Within LDA, polar orthorhombic (Pca21) Hf0.25Zr0.75O2 with Sr on 3.12% of the cation sites and compensating vacancies on 1.56% of the O sites (stress-free, one quasi-random Zr24Hf7SrO63 cell, uniform polarization reversal with oxygen crossing the cation planes, through Pbcm) (remark: the same calculation in r2SCAN+rVV10 missed its lab check; real films switch at far lower fields) is found to have an intrinsic E_c from the steepest slope of the path (forward) of 15.9 MV/cm and a homogeneous-switching coercive field from the path's steepest slope, backward of 16.2 MV/cm. An O atom (bonded to 2 In and 2 Zn; 3.88 Å from the defect) at an O vacancy holding one H (charge +1; as H on metal; the missing O was bonded to 1 In and 2 Zn; nearest metals Zn at 1.9 Å, In at 1.9 Å, Zn at 2.4 Å, In at 3.4 Å and In at 3.5 Å) in amorphous In-Zn-O with In:Zn = 2:1 was studied in HSE06 on r²SCAN geometries (remark: such values missed their lab check; a learned potential made the glass), where its ¹⁷O quadrupole coupling constant (C_Q) equals -2.24 MHz.